Calculated properties

Within PBEsol, InYN₂ (No. 160) is found to have a C33 of 201.6 GPa, a C44 of 23.55 GPa, a νH of 0.369, a longitudinal wave velocity of the polycrystalline aggregate of 5.410 km s⁻¹, a transverse sound velocity vt of the polycrystalline aggregate of 2.462 km s⁻¹ and a ΘD (elastic) of 323.4 K.
Ga₃PAs₂ (No. 156) was studied in LDA, where its C33 equals 162.2 GPa and its C44 equals 43.58 GPa.